## CuAuSn (No. 139)
r2SCAN results
permittivity at 633 nm (ε1): -23
permittivity at 633 nm (ε2): 18

## Ca2Zn6Ge3 (P-62m)
r2SCAN results
permittivity at 633 nm (ε1): 17
permittivity at 633 nm (ε2): 19

## LiMnPaSe4 (Imma)
r2SCAN+rVV10 results
net magnetic moment: 0.0 μB per atom

## Sr3Ag2Al7 (R-3m)
r2SCAN results
unscreened plasma energy of free electrons: 4.52 eV
least unscreened plasma energy over polarisations: 3.67 eV
lowest plasmon: 11.94 eV
plasmonic quality −ε1/ε2 at 633 nm: 0.37
sunlight absorbed by an opaque piece: 36 %
daylight through a 10 nm film: 23 %